DFT results

Crystal & Symmetry & Functional & P-wave modulus (AMSET input) [GPa] \\
\hline
monoclinic As1 Bi1 Te3 & P2_1/m & strained cells' stresses (r2SCAN+rVV10) & 48 \\